Cd substituting for Si in SiN2 [Pa-3] (1 in 16) was studied in PET-OMat-S (machine-learned potential), where its substitution energy E_sub equals 7.31 eV.

Within HSE06 hybrid DFT, a Mg atom occupying an In lattice site (Mg_In) (site 2 of 2) in orthorhombic AlIn4Sb5 [#22] (1 of 12 replaced) is found to have a substitution energy E_sub of 0.38 eV.